First-principles data

HfZrSn2S8 in Cm by HSE06+D3(BJ) (remark: doubtful: it includes the strain energy of another functional's geometry) => energy of mixing from ZrSnS4 and HfSnS4 in the P3m1 structure 0.222 meV/atom